Sr-Ca-Au compound Sr$_{2}$Ca$_{2}$Au [#12] by r2SCAN -> mean Bader basin volume (Sr) 33.4 Å³, mean Bader basin volume (Ca) 41.6 Å³, mean Bader basin volume (Au) 56.6 Å³
La$_{6}$Sn$_{2}$AsTe$_{3}$ [#12] by r2SCAN+rVV10 -> mean Bader basin volume (La) 24.7 Å³, mean Bader basin volume (Sn) 44.0 Å³, mean Bader basin volume (As) 37.8 Å³, mean Bader basin volume (Te) 44.0 Å³
YZnInTe$_{3}$ (yttrium zinc indium telluride) [#62] by r2SCAN+rVV10 -> mean Bader basin volume (Y) 16.2 Å³, mean Bader basin volume (Zn) 16.0 Å³, mean Bader basin volume (In) 29.0 Å³, mean Bader basin volume (Te) 41.3 Å³
AgHg$_{3}$SbO$_{6}$ [#167] by r2SCAN -> mean Bader basin volume (Ag) 19.1 Å³, mean Bader basin volume (Hg) 21.6 Å³, mean Bader basin volume (Sb) 8.9 Å³, mean Bader basin volume (O) 12.8 Å³